* I4/mmm Pa(101) on Pnma SrCaSi(001): r2SCAN+rVV10 with HSE06 band edges (remark: this method failed a lab check: a barrier's change between two metals on one substrate) Schottky barrier to the conduction band 0.133 eV, Schottky barrier to the valence band 0.709 eV
* bcc Nb(111) deposited on hexagonal Sc2O2S(0001): r2SCAN+rVV10 (remark: this method failed a lab check: work of separation) W_sep 1.59 J m⁻²
* WC-type MoP(10-11) contact to tetragonal TlSe(211): r2SCAN+rVV10 with HSE06 band edges (remark: this method failed a lab check: a barrier's change between two metals on one substrate) Schottky barrier to the conduction band 0.479 eV, Schottky barrier to the valence band 0.0440 eV
* rhombohedral Al2O3(0001) covered by β-YSF(0001): r2SCAN+rVV10 with HSE06 band edges ΔEv (YSF relative to Al2O3) 1.61 eV, ΔEc (YSF relative to Al2O3) -3.06 eV
* monolayer MoTeS stacked on monolayer MgPSe3: r2SCAN+rVV10 interlayer adhesion energy 15.0 meV Å⁻², separation between the two sheets 3.48 Å, interface dipole (ID) 0.123 eV
* junction between GaSb0.125As0.875 and Cd0.5625Zn0.4375S, strained to GaAs (110): HSE06 + SOC ΔEv (GaSb0.125As0.875 relative to Cd0.5625Zn0.4375S) 1.74 eV, theoretical bandgap of GaSb0.125As0.875 1.07 eV, theoretical bandgap of Cd0.5625Zn0.4375S 2.50 eV
* NbB2 on In2AsP(110): r2SCAN with HSE06 band edges (remark: this method failed a lab check: a barrier's change between two contacts on one III–V crystal; this method failed a lab check: a barrier's change between two nitrides or other such compounds on Si or Ge) Schottky barrier to the conduction band 0.0577 eV, Schottky barrier to the valence band 0.693 eV
* tetragonal ZrO2(100) deposited on brownmillerite-type Ca2Al2O5(010): r2SCAN+rVV10 W_sep 1.98 J m⁻², shortest interfacial contact distance 1.79 Å, dipole-induced potential shift at the interface -0.532 eV
* cubic CaO(100) deposited on orthorhombic YCuS2(001): r2SCAN+rVV10 W_sep 0.555 J m⁻², shortest interfacial contact distance 1.90 Å, dipole-induced potential shift at the interface -1.23 eV
* cubic Mg2Sn(111) covered by cubic CdS(111)A: r2SCAN+rVV10 with HSE06 band edges ΔEv (CdS relative to Mg2Sn) -2.17 eV, ΔEc (CdS relative to Mg2Sn) -0.103 eV
* Pb/InGaAs2(001) stack: r2SCAN specific interfacial energy 0.484 J m⁻²
* Fm-3m Ag(111) on Fm-3m Rb2S(111): r2SCAN+rVV10 (remark: this method failed a lab check: work of separation) W_sep 0.341 J m⁻²
* tetragonal TiAl3(001) deposited on rhombohedral CuGaO2(01-12): r2SCAN+rVV10 (remark: this method failed a lab check: work of separation) W_sep 2.06 J m⁻²
* monolayer YOI stacked on monolayer GaGeTe: r2SCAN+rVV10 with HSE06 band edges (remark: this method failed a lab check: barrier for holes) ΔEv (GaGeTe relative to YOI) 1.58 eV
* cubic YMg(111) contact to orthorhombic YAlO3(110), lattice match 3: r2SCAN+rVV10 with HSE06 band edges (remark: this method failed a lab check: a barrier's change between two metals on one substrate) Schottky barrier to the conduction band 2.69 eV, Schottky barrier to the valence band 4.67 eV
* junction between Si0.5Ge0.375Sn0.125 and Ge0.96875Si0.03125, strained to Ge (001): HSE06 + SOC ΔEv (Si0.5Ge0.375Sn0.125 relative to Ge0.96875Si0.03125) -0.233 eV, theoretical bandgap of Si0.5Ge0.375Sn0.125 0.813 eV, theoretical bandgap of Ge0.96875Si0.03125 0.733 eV